Computed values

With DFT (PBE), we obtain for Sr2TiRuO6 (space group P4/mmm) (+0.75% (001) biaxial strain) a near-Fermi-level density of states (DOS, window half-width ≈ 0.2 eV) of 0.370 states/eV per atom, a strain-induced change in total energy of 1.328 meV per atom and a mean biaxial stress (tension positive) of 2.553 GPa.
Calculations on Ba3HfTi2O9 (space group P4/mmm) (+1% uniaxial strain along [001]) with MACE-MPA-0 (machine-learned potential) yield a strain-induced change in total energy of 0.981 meV per atom and a uniaxial tensile stress (negative in compression) of 2.260 GPa.
With DFT (PBEsol), we obtain for RuCoNiSi6 (space group P3m1) a volume of 13.4 Å3/atom.
Calculations on Sr3Zr2SnO9 (space group P4/mmm) (under an applied pressure of 4 GPa) with PET-MAD-S 1.6 (machine-learned potential) yield a volume of 13.6 Å3/atom.
With SevenNet-l3i5 (machine-learned potential), we obtain for GaAl3N4 (space group P-43m) a formation enthalpy of -1.20 eV per atom.
With DFT (LDA), we obtain for Ti3SiO8 (space group C2) (remark: doubtful: it includes the strain energy of another functional's geometry) a formation enthalpy of -3.11 eV per atom.
Calculations on Co2MnGe (space group Fm-3m) with DFT (PBE) yield a volume of 11.7 Å3/atom.
Calculations on MoN (space group P63/mmc) (+2% biaxial strain in the (0001) plane, other dimensions held) with PBE+rVV10L yield a DOS(E_F) of 0.412 states/eV per atom, a strain-induced change in total energy of 19.35 meV per atom and a mean biaxial stress (tension positive) of 14.93 GPa.
Calculations on KBiHf2O6 (space group Pmm2) with DFT (r2SCAN) yield a calculated bandgap of 3.63 eV.
With HSE06@PBE, we obtain for ordered Ga0.5Al0.5N (space group P3m1) (+1% (0001) biaxial strain) a calculated bandgap of 4.10 eV.
With DFT (PBE), we obtain for ordered In0.5Al0.5N (space group Pmn21) a volume of 13.2 Å3/atom.
Calculations on indium(III) phosphide (InP) (space group P63mc) (lattice parameters set to InAs values) with DFT (PBEsol) yield an average nearest-neighbor distance of 2.633 angstrom and an average distance from the P site to its 4 nearest neighbors of 2.637 angstrom.
Calculations on ZrTa3Si4 (space group Pmm2) with PET-OMAD-S (machine-learned potential) yield a shear modulus (VRH average) of 67.14 GPa, a Young's modulus E in the Hill approximation of 177.2 GPa, a Hill-averaged Poisson ratio of 0.320, an aggregate compressional wave velocity V_P of 5.146 km/s, a transverse acoustic velocity v_T in polycrystalline form of 2.649 km/s and a Θ_D (elastic) of 349.1 K.
With SevenNet-0 (machine-learned potential), we obtain for a two-dimensional crystal of ordered Mg0.5Cd0.5Cl2 a lowest q = 0 optical phonon frequency ν_opt (minus sign if imaginary) of 61.57 1/cm.
With DFT (PBEsol), we obtain for Mg3MnO4 (space group C2/m) (+1.5% strain along [001], no Poisson relaxation) an average nearest-neighbor distance of 2.120 angstrom, a shortest center-to-vertex distance in the Mg coordination polyhedron of 2.097 angstrom and a distance from Mg to its farthest first-shell neighbor of 2.153 angstrom.
With HSE06@PBE, we obtain for Cd2ZnSeTe2 (space group Imm2) (+2% (100) biaxial strain) a calculated bandgap of 1.05 eV.